compound & space group & functional & remark & result \\
\hline
orthorhombic VK2Br2F4 & Fmmm & r2SCAN+U shifted to the HSE06 gap & - & na(589 nm) 1.88; refractive index n along [010] at λ = 589 nm 1.60; nc(589 nm) 1.60 \\
orthorhombic ordered Rb0.75K0.25Br & Cmmm & r2SCAN+rVV10 & - & energy above hull (E_hull) 6 meV/atom; cohesive energy per atom 3.15 eV/atom; ρ_calc 3.29 g/cm3 \\
Cs2RbCrCl6 & Fm-3m & r2SCAN+U+rVV10 & - & average partial charge on cesium by Bader partitioning 0.89 e; average partial charge on rubidium by Bader partitioning 0.85 e; average partial charge on chromium by Bader partitioning 1.68 e; average partial charge on chlorine by Bader partitioning -0.72 e \\
cubic InRuNiSc & F-43m & DFT (r2SCAN) & - & average partial charge on scandium by Bader partitioning 1.53 e; average partial charge on nickel by Bader partitioning -0.61 e; average partial charge on ruthenium by Bader partitioning -1.13 e; average partial charge on indium by Bader partitioning 0.21 e \\
orthorhombic Sn3Pd5Ca & Cmcm & DFT (r2SCAN) & - & average imaginary part of the interband relative permittivity (800–2500 nm) 42 \\
Y2MnPt4Ga3 & P-4m2 & DFT (r2SCAN) & - & minimum platinum–gallium bond distance d_min 2.45 angstrom; minimum manganese–platinum bond distance d_min 2.59 angstrom; minimum yttrium–platinum bond distance d_min 3.11 angstrom \\
rhombohedral Sn2Pd3Na2 & R-3m & DFT (r2SCAN) & - & minimum palladium–tin bond distance d_min 2.65 angstrom; smallest palladium–palladium separation d_min 2.94 angstrom; smallest sodium–sodium separation d_min 3.04 angstrom \\
monoclinic Tl4K3I8 & C2/m & r2SCAN+rVV10 & - & heat of formation -1.01 eV/atom \\
tetragonal PuCs2I2Cl4 & I4/mmm & r2SCAN+rVV10 & - & volume 36.7 Å^3/atom \\
monoclinic Ga3Pt4Ge & Pm & DFT (r2SCAN) & - & bandgap calculated with spin–orbit coupling (SOC) 0.00 eV \\
KNa2BN2 & I4/mmm & r2SCAN + spin-orbit coupling & - & valence-band spin splitting 0.00 meV; spin-splitting coefficient αVB 0.00 eV Å; energy separation of the spin-split conduction bands 0.00 meV; coefficient α of the linear-in-k spin splitting in the conduction band 0.00 eV Å \\
Mn(CO3)2 & P21/c & r2SCAN+U & - & energy above hull (E_hull) 50 meV/atom; ρ_calc 3.21 g/cm3 \\
orthorhombic indium vanadate & Pnc2 & hybrid DFT (HSE06) & - & calculated band gap 3.69 eV \\
CeErSe3 & Cmcm & r2SCAN+rVV10 & - & heat of formation -2.21 eV/atom \\
monoclinic Pb3Ag2Br8 & C2/m & r2SCAN shifted to the HSE06 gap + spin-orbit coupling & - & 589 nm index of refraction with vibration direction approximately normal to (100) 2.28; refractive index n along [010] at λ = 589 nm 2.38; RI at 589 nm (3° from the c axis) 2.38 \\
orthorhombic PbBa4Br10 & Immm & hybrid DFT (HSE06) & - & calculated band gap 4.58 eV \\
monoclinic EuSb2F12 & C2 & r2SCAN+rVV10 & - & plasma frequency 0.55 eV; rms electron group velocity at EF 1.05 ×10⁵ m/s; λ × ρ0 317 ×10⁻¹⁶ Ω m²; minimum plasma frequency 0.54 eV; largest intraband plasma frequency 0.57 eV; figure of merit ρλ along the optimal transport axis 311 ×10⁻¹⁶ Ω m² \\
rhombohedral Au3Pd3Y & R-3 & DFT (r2SCAN) & - & Y 4d PDOS at EF (states/eV/Y atom) 0.52; Pd 4d PDOS at EF (states/eV/Pd atom) 0.25; Au 5d PDOS at EF (states/eV/Au atom) 0.093 \\
tetragonal Al4Ca9 & I4/m & DFT (r2SCAN) & - & B0 29 GPa \\
MAX-phase GaSc2C & - & DFT (r2SCAN) & - & hyperbolic bandwidth 0.41 eV; average imaginary part of the interband relative permittivity (800–2500 nm) 19 \\
orthorhombic HfCuTlSe3 & Cmcm & DFT (r2SCAN) & - & elastic constant C11 105 GPa; elastic constant C12 21.9 GPa; elastic constant C13 17.4 GPa; elastic constant C22 49.9 GPa; elastic constant C23 21.7 GPa; elastic constant C33 126 GPa \\
NaPr(SeO4)2 & P-1 & r2SCAN shifted to the HSE06 gap & 4f levels left out & E_onset (direct absorption, α = 1/μm) 6.35 eV; calculated optical absorption onset relative to Eg 0.57 eV; E_onset (direct absorption, α = 10/μm) 6.94 eV; direct absorption coefficient at 589 nm 0.00 per μm; ideal solar conversion efficiency of a 0.5 micron thick PV cell without phonon-assisted absorption 0.0 % \\
tetragonal ThLiAsO & P4/nmm & r2SCAN shifted to the HSE06 gap & - & ordinary refractive index at 589 nm 3.59; nc(589 nm) 3.20 \\
monoclinic ordered SrAg3Ga0.5Al0.5 & C2/m & DFT (r2SCAN) & - & modulus of the gallium nuclear quadrupole coupling e²Qq/h 23.8 MHz; Ga NQR frequency ν_NQR (highest line) 12.0 MHz; electric field gradient (EFG) Vzz at aluminum nuclei 2.02 ×10²¹ V/m²; Al-site field-gradient asymmetry parameter 0.49; modulus of the aluminum nuclear quadrupole coupling e²Qq/h 7.16 MHz; Al NQR frequency ν_NQR (highest line) 2.06 MHz \\
cubic PtVTa6 & Pm-3 & DFT (r2SCAN) & - & B0 221 GPa \\
Pt2ZnGa4 & R-3m & DFT (r2SCAN) & - & B0 65 GPa \\
HfGeSe4 & Cmc21 & r2SCAN+rVV10 & - & energy above hull (E_hull) 47 meV/atom; cohesive energy per atom 4.47 eV/atom; ρ_calc 6.46 g/cm3; heat of formation with spin-orbit effects included -0.873 eV/atom \\
monoclinic FeCuLa2O6 & P21/c & r2SCAN+U shifted to the HSE06 gap & - & refractive index at 589 nm normal to the bc plane 3.83; nc(589 nm) 3.81; refractive index n along [010] at λ = 589 nm 4.23 \\
trigonal Eu8C4N7I9 & P3m1 & r2SCAN+rVV10 & - & effective mass of electrons in the (001) plane 2.3 mₑ; electron m* (∥ c) 1.6 mₑ \\
orthorhombic Ga3VMg2 & Cmcm & DFT (r2SCAN) & - & DOS at the Fermi level 0.38 per eV per atom \\
Ba3Al3N5 & P-1 & DFT (r2SCAN) & - & average volume of barium atoms by Bader partitioning 24.0 Å³; average volume of aluminum atoms by Bader partitioning 4.2 Å³; average volume of nitrogen atoms by Bader partitioning 18.8 Å³ \\
monoclinic PdSc2Si2 & C2/m & DFT (r2SCAN) & - & elastic constant C11 193 GPa; elastic constant C12 101 GPa; elastic constant C13 78.4 GPa; elastic constant C22 202 GPa; elastic constant C23 69.9 GPa; elastic constant C33 212 GPa \\